DFT results

Within DFT-r2SCAN, Sr2PdF6 (space group Cmce) is found to have a formation energy of -3.30 eV atom⁻¹.

hafnon (HfSiO4) (at 600 K) was studied in DFT-r2SCAN, where its phonon frequency at which cumulative κ_lat reaches 50% of the total equals 83 1/cm and its phonon frequency at which cumulative κ_lat reaches 90% of the total equals 289 1/cm.